First-principles data

DD-r2SCAN predicts that the Zn_Al–V_Al pair in 2H-aluminum nitride (most stable geometry for each charge state) (remark: the spin is unsure; not checked against measurements) has a lowest principal value of the elastic dipole tensor for q = -1, E_F = E_VBM (positive = expansive) of 5.1 eV, an intermediate principal value of the force dipole tensor (elastic dipole, positive for dilation of the crystal) in the -1 charge state, E_F at the valence band top of 14.7 eV and a P_1 in the -1 charge state for E_F = E_v (elastic dipole principal values ordered P_1 ≥ P_2 ≥ P_3, positive for dilatation of the crystal) of 15.3 eV.